First-principles data

bare NiSi(010), in the setting Pnma, whose b is the shortest axis, surface Si atom (bonded to 4 Ni and Si, and to O of the adsorbate; 0.1 Å above the adsorbate-free surface's top heavy atom; one of 2 alike) beside intact adsorbed Ti(OiPr)4, coverage 0.44 per nm² by RPBE ΔSCF on r2SCAN+rVV10 geometries (remark: its lab check passed, but had no case like this; the thin slab distorts; the surface is metastable, as it has a lower form; partly dissociated, with a bond stretched by over 18%) → core-level Si 2p3/2 binding energy (from the Fermi level, calibrated to one measured line) 100.04 eV, core-level Si 2p3/2 binding-energy shift (relative to the substrate's own line) 0.36 eV
bare β-Si3N4(0001), surface Si atom (bonded to 3 N, and to F of the adsorbate; 1.7 Å below the adsorbate-free surface's top heavy atom) beside reacted CF4 (split into CF2 (on N) and 2 × F (on Si)), coverage 0.67 per nm² by HSE06 ΔSCF on r2SCAN+rVV10 geometries (remark: its lab check passed, but had no case like this; the surface is metastable, as it has a lower form; other products may be lower) → core-level Si 2p3/2 binding energy (from the vacuum level of the adsorbate-free surface, calibrated to one measured line) 107.35 eV, core-level Si 2p3/2 binding-energy shift (relative to the substrate's own line) 0.54 eV
bare Mo(110) slab, Si atom (bonded to O and 3 C) of intact adsorbed SiMe3(OH), surface concentration Γ = 0.89 nm⁻² by r2SCAN ΔSCF on r2SCAN+rVV10 geometries (remark: its lab check passed, but had no case like this; the hole is probably overscreened in this small cell) → core-level Si 2p3/2 binding energy (from the Fermi level, calibrated to one measured line) 101.63 eV
bare Pd(111) slab, Si atom (in SiH; bonded to H, and to 3 Pd of the surface; one of 2 alike) of reacted Si2H6 (split into 2 × SiH (on Pd) and 4 × H (on Pd)), surface concentration Γ = 0.95 nm⁻² by RPBE ΔSCF on r2SCAN+rVV10 geometries (remark: its lab check passed, but had no case like this; other products may be lower) → core-level Si 2p3/2 binding energy (from the Fermi level, calibrated to one measured line) 99.60 eV